{"formula": "clean tungsten (110) versus OH-terminated amorphous SiO2 (4.1 OH/nm²)", "case": "initial uptake of tetrakis(dimethylamido)zirconium after the inhibitor acetylacetone (enol) (100 Pa; a full layer wherever it stays), 10 Pa precursor partial pressure", "xc": "transition-state theory on rev-vdW-DF2//r2SCAN+rVV10 (no better than guessing on published processes)", "remark": "this method missed its lab check on sticking probabilities; first steps on ideal surfaces, not a film's selectivity; one patch of a glass that a learned potential made; the slab has a lower form; this approach missed its lab check on selectivity; uptake on SiO2 may be too high; uptake on W(110) may be too high", "log10 of the ratio of the uptake rate on W(110) to that on SiO2 at 150 °C": -26.1, "log10 of the ratio of the uptake rate on W(110) to that on SiO2 at 250 °C": -23.2, "log10 of the ratio of the uptake rate on W(110) to that on SiO2 at 350 °C": -21.2}